Computed values

formula, system, method, density of states within about 0.2 eV of the Fermi energy [states/eV per atom]
ZrAuAl₂, "(001) film, thickness t ≈ 13 Å (ordered-cell indices), In substitution at the outermost Al sites", GGA-PBEsol, 0.706
HfAgZn, "(10-10) film, thickness t ≈ 13 Å (ordered-cell indices), Cu substitution at the outermost Ag sites", r²SCAN, 0.720